Relaxed structures from a DFT study of C on Si's site at the C core of the Frank partial of vacancy type in SiC (P63mc)

They can include metastable forms and reference structures, such as a clean host or a free molecule. Learned potentials proposed many of the starting structures, and made any amorphous part.

The defect in the dipole's cell (C361Si359, charge +1, net moment 1 μB), relaxed in r2SCAN:
720
Lattice="15.9459 -19.0004 0.0069 16.0182 19.0004 0.1043 0 0 12.3107" pbc="T T T"
C 15.934 -9.071 0.032
Si 19.473 -8.435 0.049
C 21.252 -8.999 0.052
C 14.194 -6.481 0.052
C 19.481 -6.547 0.073
Si 15.982 -5.928 0.07
Si 21.236 -5.867 0.076
C 16.027 -4.058 0.107
C 21.252 -4.001 0.096
C 10.709 -3.743 0.071
Si 17.791 -3.438 0.112
Si 12.502 -3.291 0.11
C 9.012 2.845 0.12
Si 10.736 3.752 0.15
Si 21.249 3.991 0.148
C 10.689 5.601 0.115
Si 7.116 5.744 0.065
C 16.01 5.929 0.124
C 21.276 5.853 0.107
Si 12.46 6.373 0.119
Si 17.771 6.572 0.116
C 7.127 7.648 0.064
C 12.469 8.249 0.097
C 17.768 8.464 0.091
Si 10.661 8.679 0.086
Si 15.991 9.077 0.091
C 10.663 10.559 0.065
C 17.861 -1.564 0.152
C 12.459 -1.421 0.199
Si 16.121 -0.933 0.164
Si 21.355 -0.914 0.152
C 10.988 -0.787 0.245
C 16.126 0.931 0.195
Si 14.394 1.55 0.208
Si 19.54 1.552 0.224
C 14.297 3.406 0.162
C 19.492 3.422 0.157
Si 16.035 4.057 0.154
C 11.062 0.739 0.287
C 21.276 0.916 0.306
Si 9.268 1.02 0.388
Si 6.347 0.251 1.22
C 25.257 0.46 1.346
C 8.026 -3.309 1.401
C 2.635 -2.898 1.443
Si 4.463 -2.306 1.418
C 4.503 -0.353 1.354
Si 0.786 0.326 1.426
C 16.781 -16.751 1.469
C 18.616 -14.199 1.519
C 13.232 -14.035 1.5
Si 15.029 -13.485 1.513
Si 20.402 -13.516 1.546
C 15.041 -11.567 1.543
C 9.731 -11.096 1.518
Si 13.285 -10.82 1.536
C 7.947 -8.384 1.501
Si 11.516 -8.147 1.54
C 6.175 -5.665 1.475
Si 7.983 -5.223 1.459
Si 24.226 -1.104 1.539
C 30.893 -0.305 1.537
Si 27.184 0.532 1.478
C 6.353 2.286 1.474
Si 2.658 2.882 1.469
C 20.4 -11.59 1.573
Si 18.605 -10.995 1.562
C 18.598 -9.096 1.581
C 13.266 -8.927 1.555
C 23.925 -8.752 1.6
Si 16.829 -8.455 1.578
Si 22.118 -8.308 1.596
C 16.843 -6.566 1.605
C 22.118 -6.44 1.611
C 11.521 -6.265 1.559
Si 18.61 -5.937 1.615
Si 13.335 -5.817 1.586
Si 23.866 -5.713 1.601
C 18.644 -4.064 1.643
C 13.385 -3.958 1.628
C 23.843 -3.893 1.598
Si 15.172 -3.414 1.645
Si 20.394 -3.405 1.643
Si 9.854 -3 1.568
Si 25.496 -2.977 1.592
C 29.111 -2.933 1.566
C 10.082 -1.157 1.643
C 27.364 2.522 1.562
Si 29.185 3.028 1.575
Si 8.044 3.302 1.627
Si 23.877 3.802 1.577
C 8.03 5.207 1.615
C 23.932 5.649 1.588
Si 25.753 6.005 1.601
Si 9.778 6.094 1.646
Si 20.415 6.51 1.643
C 9.797 7.975 1.628
Si 7.982 8.371 1.605
C 15.122 8.419 1.634
C 20.418 8.394 1.621
Si 23.995 8.725 1.608
Si 13.33 8.94 1.631
Si 18.656 9.079 1.625
C 13.32 10.839 1.607
C 18.644 10.979 1.606
Si 11.511 11.297 1.602
Si 22.207 11.419 1.601
Si 16.859 11.633 1.603
C 11.496 13.212 1.589
C 16.845 13.557 1.582
Si 13.218 14.087 1.58
Si 18.642 14.175 1.575
Si 14.972 16.755 1.554
C 15.233 -1.55 1.68
C 20.485 -1.544 1.684
Si 13.495 -0.908 1.708
Si 18.725 -0.937 1.694
Si 16.96 1.563 1.733
C 11.67 3.283 1.683
C 16.896 3.439 1.696
C 22.092 3.36 1.691
Si 13.408 3.977 1.691
Si 18.643 4.056 1.692
C 13.367 5.829 1.662
C 18.641 5.933 1.658
Si 15.125 6.532 1.658
C 13.57 0.928 1.757
C 18.695 0.928 1.753
Si 11.829 1.468 1.79
Si 22.167 1.515 1.883
C 8.835 -0.112 1.995
C 7.364 -0.589 2.531
Si 24.478 1.276 2.832
Si 7.198 -2.525 2.89
Si 3.56 0.312 2.92
C 14.039 -16.69 3.004
Si 15.869 -16.095 3.013
C 15.912 -14.171 3.047
Si 12.38 -13.295 3.044
Si 8.85 -7.849 3.039
C 8.837 -5.948 3.017
Si 5.318 -4.947 3.006
C 5.358 -2.995 2.965
C 1.72 -0.322 2.955
C 28.059 -0.269 3.04
C 3.586 2.24 2.998
Si 5.398 2.915 3.023
Si 17.709 -13.553 3.062
C 17.716 -11.635 3.093
C 12.383 -11.381 3.071
Si 15.94 -10.966 3.087
Si 21.264 -10.886 3.121
Si 10.637 -10.567 3.061
C 15.934 -9.07 3.109
C 21.252 -8.999 3.13
C 10.601 -8.675 3.071
Si 14.177 -8.359 3.099
Si 19.473 -8.435 3.127
Si 24.799 -8.044 3.141
C 14.192 -6.477 3.124
C 24.8 -6.173 3.139
Si 15.98 -5.926 3.145
Si 10.662 -5.565 3.092
Si 26.521 -5.27 3.135
C 10.708 -3.691 3.139
Si 22.99 -3.318 3.137
C 26.493 -3.339 3.128
Si 28.158 -2.334 3.1
C 23.152 -1.422 3.111
Si 29.958 0.357 3.073
C 24.697 3.094 3.095
Si 26.542 3.327 3.111
C 5.382 4.87 3.077
C 26.601 5.25 3.136
Si 7.117 5.742 3.141
Si 23.074 6.331 3.139
C 7.127 7.647 3.14
C 23.077 8.207 3.145
C 10.663 10.559 3.143
C 21.306 10.85 3.142
C 15.975 10.981 3.146
Si 14.175 11.551 3.142
Si 19.54 11.588 3.141
C 14.149 13.493 3.122
C 19.534 13.511 3.118
Si 15.93 14.188 3.117
C 15.906 16.118 3.095
Si 17.729 16.751 3.084
C 19.48 -6.547 3.15
Si 21.236 -5.867 3.153
C 16.024 -4.054 3.18
C 21.251 -4.001 3.173
Si 17.789 -3.437 3.186
Si 12.551 -3.332 3.185
C 17.855 -1.563 3.222
Si 16.111 -0.935 3.23
Si 21.355 -0.914 3.229
C 8.989 2.852 3.192
C 14.29 3.407 3.238
C 19.492 3.422 3.235
Si 10.738 3.731 3.222
Si 21.249 3.991 3.225
Si 16.032 4.056 3.23
C 10.692 5.589 3.188
C 16.009 5.929 3.201
C 21.275 5.853 3.184
Si 12.46 6.37 3.196
Si 17.771 6.572 3.193
C 12.469 8.248 3.174
C 17.768 8.464 3.168
Si 10.661 8.678 3.163
Si 21.322 8.958 3.155
Si 15.992 9.077 3.168
C 12.696 -1.509 3.276
Si 10.999 -0.873 3.28
C 16.121 0.929 3.27
Si 14.389 1.55 3.286
Si 19.539 1.551 3.301
C 11.052 0.912 3.37
C 21.275 0.916 3.383
Si 9.242 1.021 3.455
Si 6.333 0.258 4.305
C 4.494 -0.353 4.426
C 25.256 0.46 4.424
C 16.781 -16.751 4.546
Si 7.972 -5.232 4.537
C 8.001 -3.325 4.479
C 2.633 -2.898 4.52
Si 4.461 -2.307 4.494
Si 0.785 0.326 4.503
Si 2.658 2.882 4.546
C 18.616 -14.199 4.597
C 13.232 -14.035 4.578
Si 15.029 -13.485 4.59
Si 20.402 -13.516 4.624
C 15.041 -11.567 4.62
C 9.731 -11.095 4.596
Si 18.606 -10.994 4.639
Si 13.285 -10.818 4.613
C 13.266 -8.924 4.632
C 7.946 -8.384 4.578
Si 11.514 -8.142 4.616
C 11.518 -6.256 4.634
C 6.167 -5.673 4.553
C 29.111 -2.934 4.644
Si 24.225 -1.104 4.617
C 30.893 -0.305 4.615
Si 27.184 0.532 4.556
C 6.347 2.287 4.553
C 27.364 2.522 4.64
Si 14.972 16.755 4.631
C 20.4 -11.59 4.651
C 18.597 -9.096 4.659
C 23.925 -8.753 4.678
Si 16.828 -8.454 4.655
Si 22.118 -8.308 4.674
C 16.841 -6.564 4.681
C 22.117 -6.44 4.689
Si 18.608 -5.936 4.692
Si 13.339 -5.829 4.67
Si 23.865 -5.713 4.679
C 18.642 -4.063 4.72
C 13.396 -3.98 4.718
C 23.843 -3.893 4.676
Si 15.182 -3.417 4.729
Si 20.393 -3.405 4.72
Si 9.816 -3.02 4.685
Si 25.496 -2.977 4.67
Si 29.185 3.028 4.652
Si 8.038 3.305 4.705
Si 23.877 3.802 4.655
C 8.03 5.21 4.693
C 23.932 5.649 4.666
C 13.371 5.838 4.74
C 18.64 5.932 4.736
Si 25.753 6.006 4.679
Si 9.781 6.09 4.72
Si 15.127 6.536 4.736
Si 20.415 6.51 4.721
C 9.799 7.972 4.703
Si 7.983 8.37 4.682
C 15.124 8.421 4.712
C 20.418 8.393 4.699
Si 23.994 8.725 4.686
Si 13.33 8.94 4.708
Si 18.656 9.078 4.702
C 13.32 10.839 4.685
C 18.643 10.978 4.683
Si 11.511 11.296 4.679
Si 22.203 11.415 4.679
Si 16.859 11.633 4.681
C 11.497 13.212 4.667
C 16.844 13.557 4.66
Si 13.218 14.087 4.658
Si 18.641 14.174 4.653
C 15.275 -1.553 4.778
C 20.483 -1.544 4.76
Si 13.553 -0.915 4.807
Si 18.723 -0.937 4.769
C 13.57 0.925 4.837
C 18.694 0.927 4.829
Si 16.958 1.561 4.809
C 11.679 3.313 4.779
C 16.894 3.437 4.773
C 22.092 3.36 4.768
Si 13.412 3.988 4.773
Si 18.641 4.056 4.769
C 9.937 -1.182 4.867
Si 11.836 1.502 4.885
Si 22.166 1.514 4.961
C 8.768 -0.102 5.126
C 7.307 -0.573 5.644
Si 24.477 1.276 5.91
C 5.348 -3 6.044
Si 7.181 -2.524 5.971
C 1.718 -0.323 6.033
Si 3.557 0.312 5.999
C 14.04 -16.69 6.082
Si 15.87 -16.095 6.091
C 15.912 -14.171 6.124
Si 17.709 -13.553 6.14
Si 12.381 -13.294 6.121
C 12.384 -11.379 6.148
Si 10.637 -10.566 6.138
C 10.602 -8.672 6.149
Si 8.848 -7.849 6.117
C 8.834 -5.948 6.095
Si 5.314 -4.951 6.084
C 28.059 -0.269 6.118
C 3.584 2.24 6.077
Si 5.395 2.916 6.103
C 17.716 -11.635 6.171
Si 15.941 -10.966 6.165
Si 21.264 -10.886 6.199
C 15.935 -9.071 6.187
C 21.252 -8.999 6.207
Si 14.178 -8.362 6.179
Si 19.472 -8.434 6.205
Si 24.798 -8.044 6.218
C 14.195 -6.484 6.207
C 19.479 -6.546 6.228
C 24.8 -6.173 6.216
Si 15.981 -5.928 6.225
Si 21.235 -5.866 6.231
Si 10.662 -5.57 6.175
Si 26.521 -5.27 6.212
C 10.708 -3.701 6.229
Si 22.989 -3.318 6.214
C 26.493 -3.339 6.206
Si 28.158 -2.334 6.178
C 23.15 -1.422 6.189
Si 29.958 0.357 6.151
C 24.697 3.094 6.172
Si 26.542 3.327 6.189
C 5.382 4.87 6.155
C 26.601 5.25 6.213
Si 7.118 5.743 6.22
Si 23.074 6.331 6.217
C 7.128 7.648 6.219
C 23.077 8.207 6.223
C 17.769 8.464 6.246
Si 10.661 8.677 6.241
Si 21.321 8.957 6.234
Si 15.992 9.078 6.246
C 10.663 10.558 6.22
C 21.305 10.849 6.221
C 15.975 10.982 6.224
Si 14.175 11.551 6.22
Si 19.539 11.586 6.219
C 14.149 13.493 6.2
C 19.53 13.509 6.197
Si 15.93 14.188 6.195
C 15.906 16.118 6.173
Si 17.728 16.751 6.162
C 16.029 -4.057 6.262
C 21.25 -4 6.251
Si 17.793 -3.437 6.267
Si 12.551 -3.338 6.263
C 17.87 -1.565 6.307
C 12.689 -1.512 6.346
Si 16.134 -0.935 6.318
Si 21.352 -0.915 6.307
C 8.99 2.863 6.272
C 14.294 3.409 6.318
C 19.491 3.421 6.312
Si 10.739 3.747 6.307
Si 21.248 3.991 6.303
Si 16.034 4.056 6.309
C 10.69 5.6 6.271
C 16.01 5.929 6.279
C 21.275 5.853 6.262
Si 12.461 6.374 6.274
Si 17.771 6.572 6.271
C 12.469 8.25 6.252
Si 10.984 -0.881 6.402
C 11.044 0.906 6.449
C 16.126 0.929 6.35
Si 14.394 1.551 6.364
Si 19.538 1.55 6.379
C 21.274 0.915 6.461
Si 9.238 1.038 6.548
Si 6.328 0.253 7.378
C 4.49 -0.354 7.505
C 25.256 0.46 7.501
C 16.781 -16.752 7.625
C 6.167 -5.672 7.631
Si 7.972 -5.228 7.614
C 7.999 -3.319 7.557
C 2.631 -2.899 7.599
Si 4.458 -2.308 7.573
Si 0.786 0.326 7.582
Si 27.184 0.532 7.634
C 6.346 2.287 7.63
Si 2.658 2.882 7.625
C 18.616 -14.199 7.675
C 13.232 -14.035 7.655
Si 15.029 -13.485 7.668
Si 20.403 -13.516 7.702
C 15.041 -11.567 7.698
C 20.401 -11.59 7.729
C 9.731 -11.095 7.673
Si 18.606 -10.994 7.717
Si 13.285 -10.818 7.692
C 18.597 -9.096 7.737
C 13.266 -8.924 7.712
Si 16.828 -8.454 7.734
C 7.946 -8.383 7.656
Si 11.514 -8.143 7.695
C 11.519 -6.257 7.715
Si 13.34 -5.829 7.75
Si 25.496 -2.977 7.747
C 29.111 -2.934 7.721
Si 24.225 -1.104 7.694
C 30.893 -0.305 7.693
C 27.364 2.522 7.717
Si 29.185 3.028 7.73
Si 23.877 3.801 7.732
C 23.932 5.649 7.744
C 11.496 13.212 7.744
C 16.843 13.557 7.738
Si 13.218 14.087 7.736
Si 18.64 14.173 7.731
Si 14.972 16.755 7.709
C 23.925 -8.752 7.756
Si 22.118 -8.308 7.751
C 16.842 -6.565 7.762
C 22.117 -6.44 7.766
Si 18.608 -5.936 7.771
Si 23.865 -5.713 7.756
C 18.642 -4.063 7.801
C 13.398 -3.98 7.797
C 23.843 -3.893 7.753
Si 15.183 -3.417 7.808
Si 20.393 -3.405 7.8
Si 9.815 -3.019 7.782
C 20.483 -1.544 7.843
Si 8.037 3.307 7.786
C 22.092 3.36 7.846
Si 18.642 4.056 7.847
C 8.03 5.211 7.774
C 13.372 5.838 7.818
C 18.64 5.932 7.814
Si 25.753 6.006 7.756
Si 9.78 6.092 7.802
Si 15.127 6.536 7.814
Si 20.415 6.51 7.799
C 9.798 7.974 7.784
Si 7.983 8.37 7.761
C 15.124 8.421 7.79
C 20.418 8.393 7.777
Si 23.994 8.725 7.763
Si 13.33 8.94 7.786
Si 18.656 9.078 7.781
C 13.32 10.839 7.763
C 18.643 10.978 7.762
Si 11.511 11.296 7.757
Si 22.203 11.416 7.757
Si 16.859 11.633 7.759
C 15.276 -1.553 7.856
Si 13.555 -0.914 7.881
Si 18.724 -0.938 7.855
C 13.571 0.926 7.911
C 18.694 0.927 7.909
Si 16.959 1.561 7.89
C 11.679 3.313 7.86
C 16.894 3.437 7.852
Si 13.413 3.989 7.852
C 9.935 -1.184 8.01
Si 11.836 1.501 7.962
Si 22.166 1.514 8.038
C 8.762 -0.103 8.22
C 7.304 -0.563 8.729
Si 24.478 1.275 8.987
C 5.352 -2.998 9.123
Si 7.185 -2.515 9.052
C 1.72 -0.323 9.112
Si 3.559 0.31 9.078
C 14.04 -16.69 9.16
Si 15.87 -16.095 9.169
C 15.912 -14.171 9.202
Si 17.709 -13.553 9.217
Si 12.38 -13.295 9.199
C 17.716 -11.635 9.249
C 12.383 -11.381 9.226
Si 15.94 -10.966 9.243
Si 10.637 -10.567 9.215
C 10.601 -8.675 9.226
Si 8.85 -7.847 9.195
C 8.838 -5.943 9.172
Si 5.316 -4.947 9.162
C 28.059 -0.269 9.195
Si 29.959 0.357 9.229
C 3.585 2.239 9.155
Si 5.398 2.914 9.181
C 24.697 3.094 9.25
C 5.382 4.869 9.234
Si 17.728 16.751 9.24
Si 21.264 -10.886 9.277
C 15.934 -9.07 9.265
C 21.252 -8.999 9.285
Si 14.177 -8.36 9.259
Si 19.473 -8.435 9.282
Si 24.798 -8.043 9.296
C 14.193 -6.478 9.29
C 19.48 -6.547 9.306
C 24.8 -6.173 9.294
Si 15.98 -5.926 9.305
Si 21.235 -5.867 9.309
Si 10.665 -5.565 9.258
Si 26.521 -5.269 9.29
C 16.024 -4.054 9.345
C 21.251 -4.001 9.329
C 10.714 -3.691 9.319
Si 17.79 -3.437 9.348
Si 12.554 -3.333 9.34
Si 22.99 -3.318 9.292
C 26.493 -3.339 9.283
Si 28.158 -2.334 9.255
C 23.152 -1.422 9.267
Si 26.542 3.327 9.267
C 26.6 5.25 9.291
Si 7.117 5.743 9.299
C 21.275 5.853 9.34
Si 23.074 6.331 9.294
Si 17.771 6.572 9.349
C 7.127 7.648 9.298
C 12.469 8.249 9.33
C 23.077 8.207 9.301
C 17.769 8.464 9.324
Si 10.661 8.679 9.319
Si 21.322 8.959 9.312
Si 15.992 9.078 9.324
C 10.663 10.559 9.298
C 21.306 10.852 9.3
C 15.975 10.981 9.302
Si 14.175 11.552 9.298
Si 19.54 11.588 9.297
C 14.149 13.493 9.278
C 19.532 13.51 9.275
Si 15.93 14.188 9.273
C 15.905 16.118 9.251
C 17.857 -1.564 9.393
C 12.698 -1.508 9.418
Si 16.113 -0.935 9.407
Si 21.355 -0.914 9.386
C 16.123 0.929 9.43
Si 14.393 1.55 9.441
C 8.991 2.857 9.353
C 14.292 3.408 9.396
C 19.492 3.422 9.39
Si 10.739 3.738 9.39
Si 21.249 3.991 9.38
Si 16.033 4.057 9.387
C 10.691 5.595 9.351
C 16.01 5.929 9.357
Si 12.46 6.372 9.353
Si 11.005 -0.876 9.523
C 11.05 0.909 9.527
C 21.275 0.915 9.539
Si 19.54 1.551 9.457
Si 9.246 1.03 9.638
Si 6.334 0.251 10.459
C 8.029 -3.289 10.635
C 4.497 -0.354 10.586
C 25.257 0.46 10.579
C 16.781 -16.751 10.702
C 13.232 -14.036 10.733
Si 15.029 -13.486 10.746
C 7.947 -8.384 10.732
C 6.178 -5.66 10.708
Si 7.986 -5.214 10.692
C 2.633 -2.899 10.677
Si 4.46 -2.308 10.652
Si 0.787 0.326 10.66
Si 27.184 0.532 10.711
C 6.351 2.286 10.71
Si 2.659 2.882 10.703
C 18.616 -14.199 10.752
Si 20.402 -13.517 10.78
C 15.041 -11.568 10.775
C 20.4 -11.59 10.806
C 9.731 -11.096 10.751
Si 18.606 -10.995 10.795
Si 13.285 -10.82 10.769
C 18.598 -9.096 10.814
C 13.266 -8.928 10.789
C 23.925 -8.752 10.834
Si 16.829 -8.455 10.811
Si 22.118 -8.308 10.829
Si 11.516 -8.148 10.771
C 16.843 -6.566 10.839
C 22.118 -6.44 10.844
C 11.522 -6.267 10.79
Si 18.61 -5.937 10.848
Si 13.335 -5.818 10.833
Si 23.866 -5.713 10.834
C 23.843 -3.893 10.831
Si 25.496 -2.977 10.825
C 29.111 -2.933 10.799
Si 24.226 -1.104 10.773
C 30.894 -0.305 10.771
C 27.364 2.522 10.795
Si 29.185 3.028 10.808
Si 23.877 3.802 10.81
C 23.932 5.649 10.821
Si 25.753 6.005 10.834
Si 7.982 8.372 10.838
Si 23.995 8.725 10.84
C 13.32 10.839 10.841
C 18.643 10.978 10.839
Si 11.511 11.297 10.835
Si 22.208 11.421 10.834
Si 16.859 11.633 10.837
C 11.496 13.212 10.822
C 16.844 13.557 10.816
Si 13.218 14.087 10.814
Si 18.641 14.174 10.809
Si 14.972 16.755 10.787
C 18.644 -4.064 10.878
C 13.384 -3.959 10.889
Si 15.172 -3.415 10.892
Si 20.395 -3.405 10.877
Si 9.85 -2.988 10.896
C 20.485 -1.544 10.919
Si 18.726 -0.937 10.931
Si 8.043 3.303 10.866
C 11.675 3.295 10.949
C 16.896 3.439 10.929
C 22.092 3.36 10.924
Si 13.411 3.981 10.932
Si 18.643 4.056 10.924
C 8.03 5.208 10.853
C 13.369 5.833 10.896
C 18.641 5.933 10.892
Si 9.778 6.095 10.878
Si 15.126 6.534 10.891
Si 20.415 6.51 10.877
C 9.797 7.976 10.861
C 15.123 8.42 10.867
C 20.418 8.394 10.855
Si 13.33 8.94 10.864
Si 18.656 9.079 10.859
C 15.235 -1.55 10.954
Si 13.499 -0.906 10.982
C 13.572 0.929 10.989
C 18.695 0.928 10.986
Si 16.96 1.563 10.967
Si 11.834 1.478 11.051
Si 22.167 1.515 11.116
C 10.054 -1.145 11.253
C 8.812 -0.123 11.307
C 7.333 -0.569 11.797
Si 7.193 -2.511 12.13
Si 24.478 1.276 12.065
C 14.039 -16.69 12.237
Si 15.869 -16.095 12.247
C 8.834 -5.952 12.249
Si 5.32 -4.945 12.24
C 5.357 -2.996 12.2
C 1.722 -0.323 12.19
Si 3.563 0.311 12.157
C 3.586 2.24 12.233
C 15.912 -14.171 12.28
Si 17.709 -13.553 12.295
Si 12.38 -13.295 12.277
C 17.716 -11.635 12.326
C 12.383 -11.381 12.303
Si 15.94 -10.966 12.32
Si 10.637 -10.567 12.293
C 10.601 -8.674 12.304
Si 14.177 -8.361 12.335
Si 8.847 -7.851 12.272
Si 10.664 -5.589 12.328
Si 28.158 -2.334 12.333
C 23.152 -1.421 12.344
C 28.059 -0.269 12.273
Si 29.958 0.357 12.306
Si 5.398 2.914 12.257
C 24.697 3.094 12.328
Si 26.542 3.327 12.344
C 5.382 4.869 12.311
C 15.906 16.119 12.329
Si 17.729 16.751 12.318
Si 21.264 -10.886 12.354
Si 24.799 -8.043 12.374
C 24.8 -6.173 12.372
Si 26.521 -5.269 12.368
Si 22.99 -3.318 12.37
C 26.493 -3.339 12.361
C 26.6 5.25 12.368
Si 23.074 6.332 12.372
C 23.077 8.207 12.378
Si 21.323 8.96 12.388
C 21.308 10.854 12.375
C 15.975 10.981 12.38
Si 14.175 11.551 12.375
Si 19.541 11.589 12.374
C 14.149 13.494 12.356
C 19.535 13.511 12.352
Si 15.93 14.188 12.351
